{"formula": "entrance-channel complex of the gas-phase PtCl2(CO) + HF → PtHCl2F(CO) oxidative addition", "case": "singlet spin state", "xc": "ωB97X-D3(BJ)", "interatomic distance R(F-H) for the bond cleaved during the reaction [angstrom]": 0.97, "Mayer bond order for the fluorine–hydrogen bond that undergoes cleavage in the reaction": 0.83, "r_Pt–F (bond formed during the reaction) [angstrom]": 2.17, "Mayer bond order of the Pt–F bond formed in the reaction": 0.26, "r_Pt–H (bond formed during the reaction) [angstrom]": 2.39, "Mayer bond order of the Pt–H bond formed in the reaction": 0.00}
{"formula": "a-GaZnO (Ga:Zn = 1:1)", "case": "O atom (bonded to 1 Ga and 3 Zn; 2.90 Å from the defect) at interstitial H (charge -1; as a hydroxyl; nearest metals Ga at 2.4 Å, Zn at 2.5 Å, Zn at 2.5 Å, Ga at 2.8 Å and Ga at 3.0 Å)", "xc": "HSE06 on r2SCAN geometries", "remark": "such values missed their lab check; a learned potential made the glass; metals trap two of the electrons; the sign means little, as η is near 1", "oxygen-17 quadrupolar coupling C_Q [MHz]": -2.33}
{"formula": "(101) face of α-cristobalite SiO2 bearing 2.4 –OSi(CH3)3 and 2.4 –OH groups per square nanometer", "case": "band of the rock of CH3 bonded to Si (mixed with the antisymmetric Si-C stretch of CH3 bonded to Si; motion of the slab's own bonds; the 2nd highest in wavenumber of 3 such; 6 modes per cell) at the reacting site after the step O-H* + SiMe3(NMe2) → O-SiMe3* + HNMe2, 1.6 nm² supercell", "xc": "rev-vdW-DF2", "remark": "such values missed their lab check in r2SCAN+rVV10; one of several forms of this termination; the product may have lower forms; less sure, as it couples to atoms that were held", "intensity-weighted band center in the harmonic approximation [cm⁻¹]": 765}
{"formula": "Mn replacing Si at the (131) twin boundary in C54-phase TiSi2", "case": "area per solute 0.73 nm², axis convention a < b < c", "xc": "GGA-PBEsol", "remark": "not checked against measurements", "lowest segregation energy, referenced to a substitutional site in bulk TiSi2 (negative values favour segregation) [eV]": -0.82}
{"formula": "cubic SrTiO3", "case": "Bi_Ti", "xc": "r²SCAN", "remark": "this charge state isn't settled", "Bader charge on Bi for defect charge state q = +1 [e]": 2.70, "Bader charge on Bi for defect charge state q = -1 [e]": 2.00}
{"formula": "CH3-precovered (7.1 nm⁻²), Al-terminated Al3Ti(110) with adsorbed TiCl4", "case": "1.4 nm² surface supercell", "xc": "rev-vdW-DF2", "remark": "this method missed its lab check on clean surfaces; the layer has a lower arrangement that the search missed; the layer is metastable", "binding energy to the surface (negative if bound) [eV]": -0.34}
{"formula": "am-HfO2 with a surface F concentration of 6.7 at./nm²", "case": "surface Hf atom (bonded to 3 O and 3 F, and to O of the adsorbate; 2.7 Å below the adsorbate-free surface's top heavy atom) beside intact adsorbed MeOH, coverage 0.84 × 10¹⁴ cm⁻²", "xc": "r2SCAN on r2SCAN+rVV10 geometries", "remark": "one small patch, and a learned potential made the glass; the surface is metastable, as it has a lower form; a bond of the surface opens", "ground-state q_Bader(Hf) [e]": 2.70, "Bader charge of Hf with the core hole (hole charge included) [e]": 2.87}
{"formula": "amorphous In-Ga oxide (In:Ga = 3:1)", "case": "Ga atom (bonded to 4 O; 2.58 Å from the defect) at interstitial H (charge -1; as a hydroxyl; nearest metals Ga at 2.3 Å, In at 2.4 Å, Ga at 2.6 Å, In at 2.6 Å and In at 3.4 Å)", "xc": "LAK on r2SCAN geometries", "remark": "such values missed their lab check; a learned potential made the glass; it may ionize in a larger cell; metals trap two of the electrons, and in HSE06 such forms are almost never as stable as charge +1", "⁷¹Ga quadrupolar coupling constant C_Q [MHz]": -15.6}